compound; space group; case; method; surface energy [J/m²]
CuHoS2; Pnma, No. 62; (100) surface, CuS-terminated, with Ho beneath; DFT-r2SCAN; 0.7
V2SnO6; P-31m, No. 162; (0001) surface, terminated by half a plane of Sn, with 3 O beneath; DFT-r2SCAN; 0.6
SnGaAu2La; P4/nmm, No. 129; (001) surface, terminated by half a plane of Au, with Sn beneath; DFT-r2SCAN; 0.8
Ba4Pt; P2/m; (100) surface, ending in Ba over Ba and Pt; r²SCAN+rVV10; 0.3
TiUBaO6; P2_1/c, No. 14; (100) surface, Ba-terminated, with O beneath; DFT-r2SCAN; 0.6
SnHgAg2S4; Pmn2_1, No. 31; (010) surface, Ag2S2-terminated, with S beneath; r²SCAN+rVV10; 0.3
orthorhombic Sr2Si; -; (101) surface, SrSi-terminated, with Sr beneath; DFT-r2SCAN; 0.8
ZnCaSi; P6_3/mmc, No. 194; (0001) surface, terminated by half a plane of Ca, with ZnSi beneath; DFT-r2SCAN; 1.0
InNaK2Sb2; Cmce, No. 64; (130) surface, K-terminated, with Sb, K, NaIn, Sb, K and Sb beneath; r²SCAN+rVV10; 0.4
GeVTe3; P-1, No. 2; (001) surface, terminated by 3 Te, with Ge beneath; r²SCAN+rVV10; 0.2
CuCr2S4; Fd-3m; (111) surface, ending in half a plane of Cr over Cu; DFT-r2SCAN; 1.0
Ga3Ni2; P-3m1, No. 164; (10-10) surface, terminated by half a plane of Ga, with NiGa beneath; DFT-r2SCAN; 1.6
Cu2CaS2; P-3m1, No. 164; (10-12) surface, S-terminated, with Cu beneath; DFT-r2SCAN; 0.5
A15 V3Sb; Pm-3n, No. 223; (110) surface, terminated by half a plane of Sb, with V beneath; DFT-r2SCAN; 2.3
Zn2HfO4; C2/m; (100) surface, ending in Zn over O; DFT-r2SCAN; 0.6
Sc4GeSe3; I4/mmm; (100) surface, ending in Sc4GeSe3 over Sc4GeSe3; DFT-r2SCAN; 0.6
AlPd5Ge; P4/mmm, No. 123; (112) surface, terminated by 2 Pd, with PdAlGe beneath; DFT-r2SCAN; 1.4
ScLaSi; I4/mmm, No. 139; (101) surface, terminated by half a plane of Sc, with La beneath; DFT-r2SCAN; 1.3
Bi6MgO16S2; C2, No. 5; (100) surface, O-terminated, with O beneath; DFT-r2SCAN; 0.5
WTaO4; Cmmm, No. 65; (010) surface, O-terminated, with TaWO2 beneath; r²SCAN+U; 1.0
Po; Pm-3m; (210) surface, ending in half a plane of Po over Po; r²SCAN+rVV10; 0.4
Y4C5; Pbam, No. 55; (110) surface, C-terminated, with C and Y beneath; DFT-r2SCAN; 1.1
Zr2Co; I4/mcm; (101) surface, ending in Zr over Co; DFT-r2SCAN; 1.9
Tl11Cd2Cs5; Amm2, No. 38; (010) surface, terminated by 2 Cs, with 2 Tl beneath; DFT-r2SCAN; 0.2
Sc2S3; R-3, No. 148; (10-11) surface, terminated by half a plane of Sc, with S and S beneath; DFT-r2SCAN; 0.8
GeAs4S8; F-43m; (100) surface, ending in As2S4 over Ge; DFT-r2SCAN; 0.1
Zn4B6O12Se; I-43m, No. 217; (100) surface, terminated by half a plane of B, with 2 Zn beneath; DFT-r2SCAN; 1.7
Zr8O3N; C2/m, No. 12; (110) surface, terminated by half a plane of O, with 2 Zr beneath; DFT-r2SCAN; 1.9
Co3Y; R-3m, No. 166; (0001) surface, terminated by half a plane of Co, with Y beneath; DFT-r2SCAN; 1.6
antimonselite (Sb2Se3); -; (100) surface, Se-terminated, with Sb beneath; r²SCAN+rVV10; 0.2
rock-salt ZrN; Fm-3m; (111) surface, ending in half a plane of Zr over N; DFT-r2SCAN; 2.9
Ba2SiS4; Pnma, No. 62; (101) surface, terminated by 2 S, with Ba and S beneath; r²SCAN+rVV10; 0.6